LiSr2NSe (P4/mmm) / r²SCAN / average volume per atom 21.8 A^3/atom
fluorite-type BaBr2 (Fm-3m) / HSE / lowest Γ-point phonon frequency excluding acoustic modes (imaginary reported as negative) 90.14 cm-1